pair of neutral Al and I atoms in vacuum, lowest-energy state found, with respect to the isolated atoms by scalar-relativistic CCSD(T) (remark: not checked against measurements; less sure, as one determinant describes the pair poorly) => V(r = 0.5 Å) 1302.1 eV
pair of neutral Li and F atoms in vacuum, lowest-energy state found, with respect to the isolated atoms by scalar-relativistic MP2 (remark: not checked against measurements) => V(r = 0.4 Å) 140.6 eV, V(r = 0.45 Å) 105.2 eV, V(r = 0.5 Å) 81.86 eV, V(r = 0.6 Å) 53.63 eV, V(r = 0.7 Å) 33.16 eV, V(r = 0.8 Å) 18.25 eV
an isolated pair of neutral Sb and Hg atoms, lowest electronic state found, relative to the separate atoms by scalar-relativistic MP2 (remark: not checked against measurements) => V(r = 0.9 Å) 546.0 eV, V(r = 1 Å) 348.9 eV, V(r = 1.1 Å) 224.5 eV, V(r = 1.2 Å) 145.5 eV, V(r = 1.3 Å) 94.01 eV, V(r = 1.4 Å) 60.94 eV
an isolated pair of neutral Ta and Ir atoms, lowest electronic state found, relative to the separate atoms by scalar-relativistic Hartree-Fock (remark: not checked against measurements; lacks spin-orbit coupling, which matters here) => V(r = 1.8 Å) 3.565 eV, V(r = 2 Å) 0.783 eV
an isolated pair of neutral Sn and Pb atoms, lowest electronic state found, relative to the separate atoms by scalar-relativistic CCSD(T) (remark: not checked against measurements; lacks spin-orbit coupling, which matters here) => V(r = 1.2 Å) 146.2 eV, V(r = 1.3 Å) 93.93 eV, V(r = 1.4 Å) 60.62 eV, V(r = 1.5 Å) 39.16 eV, V(r = 1.6 Å) 25.16 eV, V(r = 1.8 Å) 9.807 eV
pair of neutral Ar and Pd atoms in vacuum, lowest-energy state found, with respect to the isolated atoms by scalar-relativistic r²SCAN (remark: not checked against measurements) => V(r = 1.2 Å) 46.73 eV, V(r = 1.3 Å) 30.30 eV, V(r = 1.4 Å) 19.46 eV, V(r = 1.5 Å) 12.27 eV, V(r = 1.6 Å) 7.556 eV, V(r = 1.8 Å) 2.570 eV
pair of neutral Kr and Nb atoms in vacuum, lowest-energy state found, with respect to the isolated atoms by scalar-relativistic PBE0 (remark: not checked against measurements) => V(r = 2.2 Å) 1.447 eV, V(r = 2.4 Å) 0.491 eV, V(r = 2.6 Å) 0.127 eV, V(r = 2.8 Å) 0.010 eV
pair of neutral Fe and Lu atoms in vacuum, lowest-energy state found, with respect to the isolated atoms by scalar-relativistic r²SCAN (remark: not checked against measurements) => V(r = 0.7 Å) 650.6 eV, V(r = 0.8 Å) 357.7 eV, V(r = 0.9 Å) 201.6 eV, V(r = 1 Å) 116.4 eV, V(r = 1.1 Å) 67.81 eV, V(r = 1.2 Å) 39.09 eV